Simulation summary

germanium nitride (I-43d, #220) by HSE06@PBE => theoretical band-gap energy 3.34 eV
CrNbN (P4/nmm, #129) by GGA-PBE => near-Fermi-level density of states (DOS, window half-width ≈ 0.4 eV) 0.402 states/eV per atom
AlGa2AsSb2 (Imm2, #44), (100) surface, 6.4 Å film by SCAN => ionization potential 4.87 eV
rutile SnO2 (P42/mnm), neutral Sn vacancy, under +3% of biaxial strain in the (001) plane, 24-atom cell, O-rich by GGA-PBE => energy of formation 6.74 eV
yttrium tantalate (P21, #4), (001) surface, 10.6 Å film by MACE-MPA-0+D3(BJ) (machine-learned potential) => surface energy per unit area 2.15 J/m^2
GaIn2Sb3 (I-4m2, #119) by GGA-PBE (remark: without LO-TO splitting) => maximum zone-center phonon frequency (no LO-TO splitting) 192 cm⁻¹
Si4Ge3Sn (P3m1, #156), Sb-for-Sn substitution, 1 in 4 by GGA-PBEsol => near-Fermi-level density of states (DOS, window half-width ≈ 0.4 eV) 0.131 states/eV per atom
TiZrSr2O6 (I4/m, #87), neutral Zr antisite on the Sr site, 40-atom cell, from the pure elements by r²SCAN => energy of formation 2.58 eV
orthorhombic NiTiSi, (100) surface, 12.2 Å film by r²SCAN => near-Fermi-level density of states (DOS, window half-width ≈ 0.2 eV) 0.450 states/eV per atom
W2Mo (I4/mmm), (001) surface, 14.2 Å film by optB88-vdW => surface energy per unit area 4.12 J/m^2
rock-salt hafnium nitride (Fm-3m, #225), (001) surface, 9.1 Å film by PW91 => workfunction 2.32 eV; vs experimental value: HfN (Fm-3m): work function 3.7 eV
Zn2CdSe3 (P3m1, #156), (11-20) surface, 4.2 Å film by HSE06@PBE => theoretical band-gap energy 3.05 eV
TiZrHf2N4 (Pmmm, #47) by GGA-PBEsol => unit-cell edge length a 3.141 Å, b-axis lattice constant 4.456 Å, c 6.285 Å
Cs3SbAsI9 (P3m1), neutral Cs vacancy (site 2 of 3), 28-atom cell by PBE+D3(BJ) => theoretical largest energy gap near the Fermi level 1.567 eV, theoretical energy gap between occupied and unoccupied states 0.000 eV
Al4Bi2O9 (Pbam, #55) by GGA-PBEsol => theoretical largest energy gap near the Fermi level 2.726 eV, theoretical energy gap between occupied and unoccupied states 2.726 eV
SnSiO4 (P-421m), (100) surface, 4.5 Å film by PBE0@PBE => ionization potential 9.68 eV
HfSiS (P4/nmm, #129), Pb-for-Hf substitution, under -1% of biaxial strain in the (001) plane, 1 in 8 by GGA-PBEsol => unit-cell edge length a 3.468 Å, c 8.212 Å, ⟨d_NN⟩ (dopant site, 9-fold coordination) 2.844 Å, change in average atomic volume 2.625 %
Ga3K (Fm-3m, #225) by GGA-PBEsol => density ρ 4.813 g/cm3, average nearest-neighbor distance 3.030 Å, unit-cell edge length a 6.997 Å, average nearest-neighbor distance around Ga (CN = 8) 3.030 Å
GaScN2 (P3m1, #156), neutral Sc vacancy, 36-atom cell by GGA-PBEsol => cell spin magnetic moment 2.999 μB, highest spin magnetic moment among all atomic sites 0.473 μB
Al2RhIrRu2Ti2 (I4mm, #107) by r²SCAN => bulk modulus K 230 GPa
Sn3CdZn2O6 (Cm, #8) by GGA-PBE => hole eff. mass (directional harmonic avg.) 0.331 m_e, ΔH_mix relative to CdSnO2 (Cm) and ZnSnO2 (Cm) 10.23 meV atom⁻¹
GaBaLiP2 (I-4m2, #119) by GGA-PBEsol => unit-cell edge length a 3.967 Å, c 13.05 Å, density ρ 4.464 g/cm3, average nearest-neighbor distance 2.632 Å, minimum distance between any two atoms 2.454 Å
AlGaInAs3 (P3m1, #156) by HSE => theoretical band-gap energy 0.75 eV
SnSSe (C2/m, #12), atomically thin sheet, 2 layers by PBE+D3(BJ) => electron affinity χ 5.25 eV
Si2SnGe (P-4m2) by BLYP => cell volume per atom 26.7 Å³ per atom
nickel monoaluminide (R-3m, #166), (10-10) surface, 5.5 Å film by r2SCAN+rVV10 => surface energy per unit area 2.05 J/m^2
Ni8Al4Bi3Sb (Cm) by optB88-vdW => cell volume per atom 16.1 Å³ per atom
Ti2OS2 (P-6m2, #187) by GGA-PBEsol => unit-cell edge length a 3.337 Å, c 7.826 Å, density ρ 3.869 g/cm3, average nearest-neighbor distance 2.224 Å, minimum distance between any two atoms 1.927 Å
wurtzite copper(I) chloride (P63mc, #186), (11-20) surface, 3.7 Å film by GGA-PBEsol => electron affinity χ 3.22 eV
Ni3CoSi2 (P21/m, #11) by LDA => near-Fermi-level density of states (DOS, window half-width ≈ 0.4 eV) 0.502 states/eV per atom
CoAl (P4/mmm), Fe substituting for Al, under -0.5% of biaxial strain in the (001) plane, 1 in 16 by GGA-PBE => energy of substitution 1.38 eV
Li2GaAlO4 (C2/m), (010) surface, 4.3 Å film by MACE-MPA-0 (machine-learned potential) => surface energy per unit area 1.77 J/m^2